- atomic sulfur incorporated interstitially just below the (0001)-oriented Ti surface, 1.9 S atoms/nm², most stable site up to 2.15 Å deep: rev-vdW-DF2 (remark: magnetic, but relaxed without spin) vertical position of S above the clean surface's outermost atoms -0.81 Å, shortest S–Ti distance 2.32 Å, S Bader charge -1.74 e